VMoCr2N4 (P3m1, #156), P3m1 order with 9% unlike pairs by PET-OMat-S (machine-learned potential) → energy relative to the P-6m2 order with 18% unlike pairs 13.00 meV/atom